compound  symmetry  system  functional  WF [eV]
tetragonal Sc2Mg2AgAu2Zn  P-4m2  (001)-oriented surface, top layer ScMg, then AuZn  DFT-r2SCAN  3.41